Calculated properties

crystal, symmetry, theory, colour CIELAB (L*), colour CIELAB (a*), colour CIELAB (b*), colour CIELAB (C*)
Au3Sb2, C2/c, r2SCAN, 80, -2, 1, 2
Pd5AuSn4, Immm, r2SCAN, 82, 0.00, 8, 8
MgAgGa, No. 107, r2SCAN, 85, 3, -6, 7
V3Fe2Pt3, No. 71, r2SCAN, 80, 0.00, -3, 3
Ti2Mn3Co, No. 166, r2SCAN, 79, 1, 3, 3
Mg4Pt2Ga3, C2/m, r2SCAN, 83, -1, 5, 6
YCo2AlC, No. 63, r2SCAN, 76, 0.00, 2, 2
Sr2NiGe, R3m, r²SCAN+rVV10, 71, 10, -2, 10